Simulation summary

Within r2SCAN meta-GGA, La₃Al₂Si₃ (space group Cmcm) is found to have a D(E_F) of 0.42 per eV per atom.

ScMgPd₂ (space group Fm3̄m) was studied in r2SCAN meta-GGA, where its D(E_F) equals 0.57 per eV per atom.

Within r2SCAN meta-GGA, SrGaAl (space group P4/nmm) is found to have a D(E_F) of 0.19 per eV per atom.

Within r2SCAN meta-GGA, Zr6MoRu5 (space group Cmmm) is found to have a D(E_F) of 0.38 per eV per atom.

TiIr₆Ga₅ (space group Immm) was studied in r2SCAN meta-GGA, where its D(E_F) equals 0.27 per eV per atom.

Ni2Pt6Ga (space group C2/m) was studied in r2SCAN meta-GGA, where its D(E_F) equals 0.61 per eV per atom.

Cu₅Te₆ (space group C2/m) was studied in r2SCAN meta-GGA, where its D(E_F) equals 0.53 per eV per atom.

Pd₇AgGe₂ (space group I4/mmm) was studied in r2SCAN meta-GGA, where its D(E_F) equals 0.31 per eV per atom.

Within r2SCAN meta-GGA, Ca₂MnPt₂ (space group Immm) is found to have a D(E_F) of 0.47 per eV per atom.

Sc₄Co₅Al (space group P4/mmm) was studied in r2SCAN meta-GGA, where its D(E_F) equals 0.30 per eV per atom.

BaLaPd₂Ga₂ (space group P3̄m1) was studied in r2SCAN meta-GGA, where its D(E_F) equals 0.64 per eV per atom.

Within r2SCAN meta-GGA, Y₂NiPt (space group Amm2) is found to have a D(E_F) of 0.73 per eV per atom.

SrLaAu₂ (space group Amm2) was studied in r2SCAN meta-GGA, where its D(E_F) equals 0.66 per eV per atom.

Ba3Pd9SbP2 (space group P-3m1) was studied in r2SCAN meta-GGA, where its D(E_F) equals 0.54 per eV per atom.

Ag₂GaAl₄ (space group R3̄m) was studied in r2SCAN meta-GGA, where its D(E_F) equals 0.34 per eV per atom.

Within r2SCAN+rVV10, KReOBr4 (space group C2/m) is found to have a D(E_F) of 0.070 per eV per atom.

Within r2SCAN meta-GGA, BaMg₄Ag₂Au (space group R3̄m) is found to have a D(E_F) of 0.52 per eV per atom.

Within r2SCAN meta-GGA, ZrAgAu₂ (space group Pmmn) is found to have a D(E_F) of 0.51 per eV per atom.

Au5Zn4In (space group P4/mmm) was studied in r2SCAN meta-GGA, where its D(E_F) equals 0.23 per eV per atom.

Within r2SCAN meta-GGA, WPt₂Zn (space group P4/mmm) is found to have a D(E_F) of 0.48 per eV per atom.

Within r2SCAN+U+rVV10, KSr₃Cu₄Cl₁₂ (space group R32) is found to have a D(E_F) of 0.65 per eV per atom.

BaFeIrP₂ (space group I4̄m2) was studied in r2SCAN meta-GGA, where its D(E_F) equals 0.70 per eV per atom.

Within r2SCAN meta-GGA, Ti₃CuN (space group Cmcm) is found to have a D(E_F) of 0.74 per eV per atom.

TaCrMn4 (space group F-43m) was studied in r2SCAN meta-GGA, where its D(E_F) equals 0.63 per eV per atom.

Within r2SCAN+rVV10, SrLa₂Te₃ (space group P3̄m1) is found to have a D(E_F) of 0.44 per eV per atom.

Within r2SCAN meta-GGA, CaZn₂Ga₃ (space group Immm) is found to have a D(E_F) of 0.34 per eV per atom.

Within r2SCAN meta-GGA, Ni₂IrGa (space group P4/mmm) is found to have a D(E_F) of 0.69 per eV per atom.

Within r2SCAN meta-GGA, Sc2Rh2Au (space group P4/mbm) is found to have a D(E_F) of 0.51 per eV per atom.

Within r2SCAN meta-GGA, CuZnAl (space group P2₁/m) is found to have a D(E_F) of 0.13 per eV per atom.

Ba₆Pt₂Zn (space group P3̄1m) was studied in r2SCAN meta-GGA, where its D(E_F) equals 0.46 per eV per atom.

Mg₁₅Hf (space group P6̄m2) was studied in r2SCAN meta-GGA, where its D(E_F) equals 0.45 per eV per atom.

Ca₅Mg (space group P4/mmm) was studied in r2SCAN meta-GGA, where its D(E_F) equals 1.06 per eV per atom.